First-principles data

Calculations on Al₅Rh₂Nb (space group Cm) with r²SCAN yield a volume per atom of 15.0 Å³/atom. With PET-OMat-S (machine-learned potential), we obtain for Co₂V₃ (space group P4/mmm) a frequency of the lowest Γ-point optical mode (negative values denote imaginary frequencies) of 69.53 cm⁻¹.